* dissociation of FeF2(CO)3⁻ into FeF(CO)3⁻ and F in the gas phase: ωB97M-V//ωB97X-D3(BJ) (remark: not checked against measurements; far from the other functionals; a ground state's spin is unsure; spin-contaminated) dissociation energy D_0 3.71 eV
* dissociation of rearranged GeH2I2⁺ into GeH2I and I⁺ in the gas phase: ωB97M-V//ωB97X-D3(BJ) (remark: not checked against measurements) dissociation energy D_0 3.76 eV
* gas-phase dissociation Hf(iPr)Cl3⁺ → HfCl3 + iPr⁺: ωB97M-V//ωB97X-D3(BJ) (remark: not checked against measurements) dissociation energy D_0 1.70 eV
* gas-phase dissociation AuMe3(PMe3)⁺ → AuMe3⁺ + PMe3: ωB97M-V//ωB97X-D3(BJ) (remark: not checked against measurements) dissociation energy D_0 2.50 eV